Calculations on an O atom (bonded to 4 Zn; 3.71 Å from the defect) at interstitial H (charge -1; as a hydroxyl; nearest metals Zn at 2.2 Å, Zn at 2.3 Å, Zn at 2.4 Å, Zn at 2.4 Å and Zn at 2.5 Å) in a-InZnO (In:Zn = 1:5) with HSE06 on r2SCAN geometries (remark: such values missed their lab check; a learned potential made the glass; metals trap two of the electrons, and in HSE06 such forms are almost never as stable as charge +1; includes a lasting rearrangement of the glass) yield a ¹⁷O NMR quadrupolar coupling parameter C_Q of 1.93 MHz.

With HSE06, we obtain for N-decorated O vacancy near the interface of amorphous Al$_2$O$_3$ on amorphous In$_3$GaZn$_2$O$_8$ (6.7 Å into the amorphous In3GaZn2O8 from interface 2) (remark: one site in one model; a metastable level; the glass itself may hold the carrier; the defect moves or rebonds away from this site; includes a wider rearrangement of the stack; this method missed its lab check) an ε(+3/+2) − E$_{VBM}$, a-In$_3$GaZn$_2$O$_8$ of 1.34 eV.

With r2SCAN molecular dynamics, we obtain for the recoil ejection of H from the surface of initially adsorbate-free W(110) slab with H added at an areal density of 10.6 nm⁻² (kick along the outward normal to the H atom, which has 3 H-W bonds to the surface and is outermost, 0.85 nm² cell at 0 K, one trajectory after a recoil of 3.454 eV) a magnetization integrated over the atomic spheres of the H at 2.15 fs of 0.00 μB, a magnetization integrated over the atomic spheres of the H at 4.65 fs of 0.00 μB, a magnetization integrated over the atomic spheres of the H at 7.95 fs of 0.00 μB, a magnetization integrated over the atomic spheres of the H at 12.65 fs of 0.32 μB and a magnetization integrated over the atomic spheres of the H at 18.82 fs of 0.35 μB.

Calculations on Zr on the Si site adjacent to Al on the Si site in quartz (silica) [P3$_2$21] (charge 0, spin 1/2, about C1 symmetry) with DD-PBE0 on HSE06 geometries (remark: HSE06, which gave the structure, may spread the hole too far) yield a total net spin on aluminum atoms of -0.01 electrons, a total net spin on oxygen atoms of 1.02 electrons, a total net spin on silicon atoms of 0.00 electrons and a total net spin on zirconium atoms of 0.00 electrons.